First-principles data

crystal, space group, system, theory, remark, result
Nb2Mn3Al, P63/mmc, "(10-10) surface, 12.5 Å film", GGA-PBEsol, doubtful, largest local magnetic moment (spin contribution) 3.049 Bohr magnetons
AcLaS4, -, "(010)-cut slab, slab thickness of about 8 Å, indexed in the ordered cell, Ac atoms nearest the surface replaced with Sc", HISS, -, ionization energy 5.6 eV
Rh2AgZn3, P4/mmm, "(110) surface, 8.6 Å film", r2SCAN meta-GGA, -, density of states within about 0.2 eV of the Fermi energy 0.395 states/eV per atom
SrAu10Al2, P-1, "Pd substituting for Au (next to 2 Al, 7 Au and 1 Sr), 1 in 20", GGA-PBEsol, -, density of states within about 0.4 eV of the Fermi energy 0.272 states/eV per atom
(001)-oriented tetragonal TaNb4 surface, "I4/m, no. 87", thickness t = 4.9 Å, PET-MAD-S 1.6 (machine-learned potential), -, surface energy 2.6 J m⁻²
orthorhombic Sc8C2Bi3Pb, "Amm2, no. 38", -, PET-OMat-S (machine-learned potential), -, compression modulus 69 GPa
wolframite InNbO4, -, "Hg_In center, 1-in-4 replacement", r2SCAN meta-GGA, -, total spin magnetic moment of the cell 1 Bohr magnetons; largest local magnetic moment (spin contribution) 0.206 Bohr magnetons
Pu2Ir3Rh3B4, P6/mmm, "neutral B vacancy (next to 6 Ir), 24-atom cell, from the pure elements", MACE-MPA-0 (machine-learned potential), -, defect formation energy 0.8 eV
(100)-oriented tetragonal Fr4OCl2 surface, "I4/mmm, no. 139", thickness t = 14.5 Å, r²SCAN+D4, -, ionization energy 2.0 eV
(010)-oriented rhombohedral In4GaTe3Se2 surface, "R3m, no. 160", thickness t = 8.4 Å, r2SCAN meta-GGA, -, density of states within about 0.2 eV of the Fermi energy 0.252 states/eV per atom
monoclinic CsHgFCl2, "P21/m, no. 11", -, GGA-PBEsol, -, V/N 28 Å³ per atom
tetragonal Pt9InSn2, "P4/mmm, no. 123", "Vac_Sn^{×} center, 24-atom supercell", AM05, -, density of states within about 0.4 eV of the Fermi energy 0.673 states/eV per atom
tetragonal MgSnSb2, "I-42d, no. 122", "Ca_Mg center, 1-in-10 replacement", r²SCAN+rVV10, doubtful: it includes the strain energy of another functional's geometry, substitutional energy -0.4 eV
rhombohedral Mg2BiN, "R-3m, no. 166", "Mg_Bi^{×} center, 28-atom supercell", GGA-PBEsol, -, density of states within about 0.4 eV of the Fermi energy 0.157 states/eV per atom
orthorhombic ZrTiTa2Si8, "Amm2, no. 38", "H_i^{×} center, 36-atom supercell", SCAN+rVV10, -, density of states within about 0.4 eV of the Fermi energy 0.394 states/eV per atom
(101)-oriented tetragonal FePt5Zn4 surface, "P4/mmm, no. 123", thickness t = 11.1 Å, HSE12, -, density of states within about 0.2 eV of the Fermi energy 0.202 states/eV per atom; spin polarisation near the Fermi level -5.70 %; largest local magnetic moment (spin contribution) 3.545 Bohr magnetons